tetragonal CaO2(001)/cubic Si(110) heterointerface, coincidence cell 2 by r²SCAN+rVV10 with HSE06 band edges => VBO (CaO2 − Si) -0.554 eV, CBO (CaO2 − Si) 3.44 eV